Calculated properties

- rhombohedral PdNi3GeSi3 [R3, No. 146], uniaxial [11-20] strain of +2%: r²SCAN density of electronic states g(E) within roughly 0.2 eV on either side of the Fermi level 0.326 states/eV per atom, elastic strain energy 1.439 meV/atom, uniaxial normal stress (compression negative) 1.757 GPa
- orthorhombic V6Cr5Al [Immm, No. 71]: HISS calculated VBM–CBM gap 0.00 eV
- monoclinic BaSnCuSe3 [P2_1/m, No. 11]: r²SCAN formation energy -0.99 eV/atom
- MnCo4Al5 [P4/mmm], on the lattice of MnCo4Ga5: GGA-PBEsol density of electronic states g(E) within roughly 0.2 eV on either side of the Fermi level 0.421 states/eV per atom, spin polarisation near the Fermi level 4.04 %, maximum atom-resolved spin moment 2.219 μB, magnetocrystalline anisotropy energy (positive for an easy axis) 0.049 meV/atom, K_u 0.669 MJ/m³, local orbital moment on the most magnetic species 0.030 μB
- CuSbAs2 [I-42d], -1.5% biaxial strain in the (001) plane: GGA-PBEsol density of electronic states g(E) within roughly 0.2 eV on either side of the Fermi level 0.176 states/eV per atom, elastic strain energy 2.856 meV/atom, average in-plane stress (tensile positive) -1.263 GPa
- tetragonal Zr3Cr2C2N3 [I4mm, No. 107]: HSE net magnetic moment μ 0.56 μ_B/atom
- monoclinic Co4PdNi [Cm, No. 8]: GGA-PBEsol formation energy 0.06 eV/atom
- rhombohedral Nb2VN3 [R32, No. 155], uniaxial [1-100] strain of +2.4%: MS2 density of electronic states g(E) within roughly 0.2 eV on either side of the Fermi level 0.097 states/eV per atom
- monoclinic C10H8As3O6Nb [C2, No. 5]: HISS calculated VBM–CBM gap 2.68 eV
- trigonal BaBi2Se6 [P-31m, No. 162]: LDA (remark: doubtful) density of electronic states g(E) within roughly 0.2 eV on either side of the Fermi level 0.367 states/eV per atom
- ScGaSi2 [P-3m1]: r²SCAN density of electronic states g(E) within roughly 0.2 eV on either side of the Fermi level 0.279 states/eV per atom
- tetragonal Mn2PdAl3 [P4/mmm, No. 123], magnetic moments reversed on every other (110) plane: GGA-PBEsol density of electronic states g(E) within roughly 0.4 eV on either side of the Fermi level 0.687 states/eV per atom, maximum atom-resolved spin moment 2.222 μB, energy relative to the FM-initialized state 138.3 meV per Mn atom
- monoclinic PdTi2Te4 [C2/m, No. 12]: rMS-RPBEl density of electronic states g(E) within roughly 0.2 eV on either side of the Fermi level 0.686 states/eV per atom
- tetragonal AlTaNi2 [P4/mmm, No. 123]: SevenNet-l3i5 (machine-learned potential) formation energy -0.42 eV/atom
- tetragonal FeCoAl2 [I4_1/amd, No. 141]: GGA-PBEsol theoretical density 6.166 g/cm³, mean nearest-neighbour (NN) spacing 2.450 angstrom, unit-cell parameter a 5.660 angstrom, unit-cell edge length c 11.35 angstrom
- orthorhombic Pd2ZrPb3 [Fmm2, No. 42]: optB88-vdW (remark: doubtful: it includes the strain energy of another functional's geometry) formation energy -0.18 eV/atom